Computed values

When Au5Gd3O12 in P-1 is calculated with HSE06 (remark: the magnetic order is undecided), the net magnetic moment μ is 0.00 μB/atom.

When Ga2GeTe in I-42d is calculated with r2SCAN+rVV10, the net magnetic moment μ is 0.00 μB/atom.

When layered NbLiO2 is calculated with r²SCAN, the net magnetic moment μ is 0.00 μB/atom.

We ran r²SCAN on Pd2Nb7Li3 in P4/mmm and found that its net magnetic moment μ is 0.00 μB/atom.

We ran r²SCAN on Pb2InLi in P4/mmm and found that its net magnetic moment μ is 0.00 μB/atom.

We ran r²SCAN on Al4Mn3Ge2 in Immm and found that its net magnetic moment μ is 0.00 μB/atom.

When Ga5Lu3O12 garnet is calculated with r2SCAN+rVV10, the net magnetic moment μ is 0.00 μB/atom.

When SrB2O4 in P6_3/mcm is calculated with r2SCAN+rVV10, the net magnetic moment μ is 0.00 μB/atom.

We ran r²SCAN on Al2Si3C2 in Imma and found that its net magnetic moment μ is 0.00 μB/atom.

When CTe2 in Cmce is calculated with HSE06+D3, the net magnetic moment μ is 0.00 μB/atom.

When CuAsTeSe in Pnma is calculated with HSE06, the net magnetic moment μ is 0.00 μB/atom.

We ran r²SCAN on HfY2O2N2 in Pbam and found that its net magnetic moment μ is 0.00 μB/atom.

We ran r2SCAN+rVV10 on Na2Si3B12 in P4_2/mmc and found that its net magnetic moment μ is 0.00 μB/atom.

We ran r²SCAN on Lu2IBr5 in F222 and found that its net magnetic moment μ is 0.00 μB/atom.

We ran r²SCAN on BiLaSr4Te4 in I4/m and found that its net magnetic moment μ is 0.00 μB/atom.

We ran r²SCAN on Au2Ba in P6/mmm and found that its net magnetic moment μ is 0.00 μB/atom.